First-principles data

| Formula | Case | Theory | Remark | Result |
|---|---|---|---|---|
| hydroxylated β-Ga2O3(010), with 5.8 terminal OH and 5.8 bridging OH per nm² | surface Ga atom (bonded to 5 O, and to O of the adsorbate; 1.7 Å below the adsorbate-free surface's top heavy atom) beside the adsorbed product of the step O-Sn(NMe2)3* + H2O → O-Sn(NMe2)2(OH)* + HNMe2 (earlier: Sn(NMe2)4 binds at O-H and loses NMe2 as HNMe2), coverage 0.73 per nm² | r2SCAN on r2SCAN+rVV10 geometries | the product may have lower forms | ground-state Bader charge of Ga 2.01 e; Bader charge of Ga with the core hole (hole charge included) 2.42 e |
| GaAs | B–vacancy defect pair (BGa–VAs), charge +3, atom: Ga with 3 As at 2.39 Å, 3.0 Å from the defect | DFT (r2SCAN) | - | ground-state Bader charge of Ga 0.62 e; Bader charge difference Δq of Ga (defective minus pristine crystal) -0.05 e |